Computed values

r2SCAN run on In5As4Sb [R3m], at 2 GPa finished: V/N = 29 Å^3/atom
PBEsol run on HfTiIr2Au2Ga2 [No. 115] finished: V/N = 16 Å^3/atom